According to G0W0@ωB97X-D3(BJ)//ωB97X-D3(BJ), gaseous AlMe2(acac) (name: (acetylacetonato)dimethylaluminium) (remark: not checked against measurements) has a binding energy of occupied level 20 counted down from the HOMO, degenerate levels counted once of 21.2 eV, a binding energy of occupied level 21 counted down from the HOMO, degenerate levels counted once of 23.2 eV, a binding energy of occupied level 22 counted down from the HOMO, degenerate levels counted once of 24.5 eV, a binding energy of occupied level 23 counted down from the HOMO, degenerate levels counted once of 25.3 eV and a binding energy of occupied level 24 counted down from the HOMO, degenerate levels counted once of 32.3 eV. At the G0W0@ωB97X-D3(BJ)//ωB97X-D3(BJ) level, gaseous Ga(CH2SiMe3)Cl2 (name: dichloro(trimethylsilylmethyl)gallium) (remark: not checked against measurements) shows a binding energy of occupied level 20 counted down from the HOMO, degenerate levels counted once of 27.2 eV.